Y5Ir2, (001)-oriented slab, thickness ≈ 7 Å, Ru substituted for the outermost Ir; r²SCAN; density of states within about 0.2 eV of the Fermi level: 0.844 states/eV per atom
Ta3W2Mo (P4/mmm, No. 123); vdW-DF-cx; density of states within about 0.2 eV of the Fermi level: 0.727 states/eV per atom
Ni2CuAl5 (R3m, No. 160); PBEsol; density of states within about 0.2 eV of the Fermi level: 0.418 states/eV per atom; shear modulus (Hill average): 53.84 GPa; Young's modulus (Hill average): 139.9 GPa; elastic constant C11: 165.8 GPa; elastic constant C12: 83.41 GPa; elastic constant C13: 80.39 GPa
Ti2Ni3Cu3 (R32, No. 155); PBEsol; density of states within about 0.2 eV of the Fermi level: 0.488 states/eV per atom; shear modulus (Hill average): 58.68 GPa; Young's modulus (Hill average): 159.0 GPa; elastic constant C11: 260.9 GPa; elastic constant C12: 134.9 GPa; elastic constant C13: 145.7 GPa
RbTeF6, (11-20)-oriented slab, film thickness ~8 Å, plane indexed on the ordered lattice, Br replacing the outermost F atoms; HSE06; density of states within about 0.2 eV of the Fermi level: 0.098 states/eV per atom
(110)-oriented HfPdAgIn surface (F-43m, No. 216), film thickness 11.6 Å; HSE06; density of states within about 0.2 eV of the Fermi level: 0.415 states/eV per atom
Ta2MoN3 (P-6m2, No. 187); PBEsol; density of states within about 0.2 eV of the Fermi level: 0.390 states/eV per atom; shear modulus (Hill average): 206.9 GPa; Young's modulus (Hill average): 521.7 GPa; elastic constant C11: 643.9 GPa; elastic constant C12: 183.8 GPa; elastic constant C13: 219.1 GPa
(100)-oriented SrLaNiO4 surface (I4mm, No. 107), film thickness 9.5 Å; AM05; density of states within about 0.2 eV of the Fermi level: 0.348 states/eV per atom; largest spin moment on one atom: 0.986 μB